First-principles data

the hafnium molybdenum boride Hf₁₈Mo₈B₃ (No. 12) was studied in r2SCAN, where its magnetic moment per atom equals 0.00 μ_B/atom. intermetallic Hf₂OsZn (No. 225) was studied in PBEsol, where its magnetic moment per atom equals 0.00 μ_B/atom. ZnInNS (No. 29) was studied in r2SCAN, where its magnetic moment per atom equals 0.00 μ_B/atom. the cesium zirconium nitride CsZr₂N₃ (No. 139) was studied in r2SCAN, where its magnetic moment per atom equals 0.00 μ_B/atom. Within r2SCAN, the lanthanum titanium oxide La₃Ti₄O₁₂ (No. 204) is found to have a magnetic moment per atom of 0.00 μ_B/atom. Within HSE06, the radium lanthanum iron oxide RaLaFe₂O₅ (No. 123) is found to have a magnetic moment per atom of 0.00 μ_B/atom. Within r2SCAN+rVV10, the yttrium scandium telluride YSc₂Te₃ (No. 194) is found to have a magnetic moment per atom of 0.32 μ_B/atom. Within r2SCAN+rVV10, intermetallic YCuSn (No. 194) is found to have a magnetic moment per atom of 0.00 μ_B/atom. Within r2SCAN, Ti5WOsB6 (C2/m) is found to have a magnetic moment per atom of 0.00 μ_B/atom. Within r2SCAN+rVV10, Y₅C₂Te₃ (No. 187) (remark: the magnetic order is undecided) is found to have a magnetic moment per atom of 0.08 μ_B/atom. Within r2SCAN, Al13Ti3O21 (P-3) is found to have a magnetic moment per atom of 0.01 μ_B/atom. L12 YIn₃ was studied in r2SCAN, where its magnetic moment per atom equals 0.00 μ_B/atom. Ge2Si2O7 (C2/c) was studied in r2SCAN, where its magnetic moment per atom equals 0.00 μ_B/atom. Within r2SCAN, ScNbBC (No. 63) is found to have a magnetic moment per atom of 0.00 μ_B/atom. the neodymium platinum silicide NdPtSi (No. 109) was studied in r2SCAN (remark: 4f moments left out), where its magnetic moment per atom equals 0.00 μ_B/atom. the iron cobalt boride Fe₂CoB₂ (No. 127) was studied in r2SCAN, where its magnetic moment per atom equals 1.25 μ_B/atom. Within PBEsol, keatite (SiO2) (P43212) is found to have a magnetic moment per atom of 0.00 μ_B/atom. FeB-type HfSi was studied in r2SCAN, where its magnetic moment per atom equals 0.00 μ_B/atom. intermetallic TaRu₂Be (No. 225) was studied in r2SCAN, where its magnetic moment per atom equals 0.00 μ_B/atom. intermetallic Hf₄Os₃Zn (No. 229) was studied in r2SCAN, where its magnetic moment per atom equals 0.00 μ_B/atom. intermetallic Hf₃In (No. 221) was studied in r2SCAN, where its magnetic moment per atom equals 0.00 μ_B/atom. intermetallic Hf₆ZnAl (No. 225) was studied in r2SCAN, where its magnetic moment per atom equals 0.00 μ_B/atom. Within r2SCAN, the sodium yttrium carbide NaYC₃ (No. 59) is found to have a magnetic moment per atom of 0.00 μ_B/atom. the calcium niobium oxide CaNb₂O₄ (No. 57) was studied in PBEsol, where its magnetic moment per atom equals 0.00 μ_B/atom. Within PBEsol, the lithium gallium vanadium nitride LiGa₂VN₄ (No. 31) is found to have a magnetic moment per atom of 0.00 μ_B/atom. Within vdW-DF-cx, Mg2TaN2 (P-3m1) is found to have a magnetic moment per atom of 0.00 μ_B/atom. Within r2SCAN, the iron beryllium nitride Fe₆Be₂N (No. 225) is found to have a magnetic moment per atom of 0.00 μ_B/atom. ZrGe2N4 (P-3m1) was studied in r2SCAN, where its magnetic moment per atom equals 0.00 μ_B/atom. Within r2SCAN, intermetallic Hf₃Nb₂AlSn₃ (No. 193) is found to have a magnetic moment per atom of 0.00 μ_B/atom. intermetallic Ti₅Ru₆Bi₂ (No. 139) was studied in r2SCAN, where its magnetic moment per atom equals 0.00 μ_B/atom. the lanthanum magnesium silicide LaMg₂Si₂ (No. 123) was studied in r2SCAN, where its magnetic moment per atom equals 0.00 μ_B/atom. Within r2SCAN, NH₄Li₃CaLu₃BeF₁₇ (No. 146) is found to have a magnetic moment per atom of 0.00 μ_B/atom.